Ta substituting for one Ir atom at a depth of 3.5 Å in Si-terminated IrSi(011), axes chosen so that b < a < c by rev-vdW-DF2 (remark: this method missed its lab check on pure metals) → substitution energy (Ta taken from solid Ta, Ir returned to solid Ir) 0.70 eV
Cu(111) (clean surface), (cyclopentadienyl)tris(dimethylamido)hafnium adsorbed on a full inhibitor layer of 2,2,6,6-tetramethyl-3,5-heptanedione (enol) (bound by Hthd → C11H19O2* + ½ H2; 1.3 per nm²), 1.48 nm² supercell by transition-state theory on r²SCAN+rVV10 (remark: not checked against measurements; the inhibitors move aside, over an unknown barrier; with estimated vibrations) → Arrhenius activation energy of molecular desorption (250 °C) 0.86 eV, log10 of the prefactor of molecular desorption in s⁻¹ (250 °C) 19.1, log10 of the rate constant of molecular desorption in s⁻¹ (150 °C) 8.9, log10 of the rate constant of molecular desorption in s⁻¹ (250 °C) 10.9, log10 of the rate constant of molecular desorption in s⁻¹ (350 °C) 12.2
isolated system of two neutral cesium atoms, lowest electronic state found, classical scattering by the repulsive part of the potential, Cs striking Cs at rest, by laboratory energy by scalar-relativistic r²SCAN (remark: not checked against measurements) → nuclear stopping cross section (at 200 eV) 718 eV Å², nuclear stopping cross section (at 600 eV) 1270 eV Å², nuclear stopping cross section (at 2000 eV) 2220 eV Å², nuclear stopping cross section (at 6000 eV) 3480 eV Å²
the aqueous reaction CH3C(O)OOH + Si2H6 → CH3COOH + SiH3(OSiH3), undissociated molecules at 1 mol/L in pure water, no explicit solvent by ωB97M-V/C-PCM//B3LYP-D4 (remark: checked against only a few measurements) → Gibbs energy of reaction at 25 °C -506.3 kJ/mol
amorphous indium gallium zinc oxide (In:Ga:Zn = 1:2:1 in atomic ratio) with interstitial oxygen, at a site where it rests at charge 0 as a peroxide ion, with O bonded to Ga at 1.93 Å, Zn at 2.11 Å, and O bonded to Ga at 1.93 Å, In at 2.23 Å, Fermi level at the conduction band minimum, against ½O2 by r2SCAN (remark: a learned potential made the glass; not checked against measurements, and a related check on crystals missed; a single hole may be bound too weakly; one site in one model) → formation energy (charge -1) 0.06 eV
tetragonal (P42/nmc) Hf0.5Zr0.5O2 with Al on 6.25% of the cation sites and Ta on 6.25% of the cation sites, stress-free, one quasi-random Hf14Zr14Al2Ta2O64 cell by PBEsol (remark: not checked against measurements; the tetragonal cell is distorted, and is tetragonal only on average) → mean optical permittivity 5.19
monoclinic (P21/c) Hf0.5Zr0.5O2 where Al occupies 3.12% of the cation sites and F occupies 1.56% of the anion sites, cell and ions relaxed to zero stress, single Zr16Hf15AlO63F SQS cell by r²SCAN+rVV10 → effective coordination number of O 3.4, mean bond length of O 2.124 Å, effective coordination number of F 3.0, mean bond length of F 2.247 Å
2×1-reconstructed silicon (100) surface with each dimer capped by one OH and one H, every OH at the same end along the row, reaction O-H* + BCl3 → O-BCl2* + HCl (first ligand exchange), 1.18 nm² supercell by HSE06-D3(BJ)//r²SCAN+rVV10 with a ωB97M-V cluster correction (remark: r2SCAN+rVV10 missed its lab check on barriers) → activation barrier (from the adsorbed state) 1.12 eV, transition-state energy (relative to the separated reactants) -0.03 eV, reverse barrier (from the adsorbed products) 0.99 eV, overall barrier (largest rise from any state to a later one, desorption included) 1.12 eV
V_N near the Al2O3/Al0.25Ga0.75N(0001) interface, Ga-face (0001) Al0.25Ga0.75N/Al2O3 interface 1, 1.5 Å on the Al0.25Ga0.75N side, bonded to 1 Al + 3 Ga by HSE06 (remark: one site in one model; this method missed its lab check) → effective correlation energy U (charge -1) 0.96 eV, effective correlation energy U (charge -2) 0.00 eV
alpha-cristobalite SiO2 (101) surface, single silanol coverage 4.9 /nm², reaction O-Hf(NEtMe)3* + HCOOH → O-Hf(NEtMe)2(O2CH)* + HNEtMe (co-reactant's ligand exchange; following O-H* + Hf(NEtMe)4 → O-Hf(NEtMe)3* + HNEtMe; the grafted Hf is bonded to one O and one OH of the surface), 1.63 nm² surface cell by r²SCAN+rVV10 (remark: not checked against measurements; other bonds change too) → reaction energy (from the separated reactants to the separated products) -1.92 eV, reaction energy (from the separated reactants to the adsorbed products, before desorption) -1.73 eV
initially bare amorphous Al2O3 slab with 0.9 O/nm² removed and 2 Cl added in place of each, 1.11 nm² surface cell by HSE06//r²SCAN+rVV10 (remark: a rebuilt layer, which a real surface needn't reach; one patch of a glass that a learned potential made) → shift of the vacuum level from the unmodified surface (against the potential deep in the slab) 0.68 eV
dissociative (e, 2e) ionization of an isolated (GaBr3)2 cluster into GaBr3⁺ and GaBr3 by B2GP-PLYP-D3(BJ)//ωB97X-D3(BJ) (remark: not checked against measurements) → thermochemical threshold energy at 0 K 11.40 eV
CH2CCH2* → CH2CCH* + H* on Mo(111) by rev-vdW-DF2 (remark: this method missed its lab check) → activation barrier from the adsorbed reactant 0.25 eV, energy of the transition state relative to the gas-phase reactant -2.39 eV
w-ZnO:Be with Be at 8.33% of cation sites, single-domain, fully relaxed Zn44Be4O48 supercell, one special quasi-random structure by PBEsol (remark: not checked against measurements) → elastic constant C11 212 GPa, elastic constant C12 124 GPa, elastic constant C13 110 GPa, elastic constant C33 227 GPa, elastic constant C44 40 GPa
the (131) twin boundary in C54 TiSi2, with a the shortest axis and c the longest by PBEsol (remark: not checked against measurements) → work of separation 3.44 J/m²
O migration at Rh(111) (toward the bulk), oxygen coverage 1.8 nm⁻², from the most favorable site on the surface to the most favorable one at most 2.15 Å beneath it by r²SCAN+rVV10 + harmonic transition-state theory on rescaled rev-vdW-DF2 geometries and vibrations (remark: the slab may have a lower magnetic state) → log10 of the rate constant in s⁻¹ (200 °C) -23.3, log10 of the rate constant in s⁻¹ (300 °C) -17.0, log10 of the rate constant in s⁻¹ (400 °C) -12.6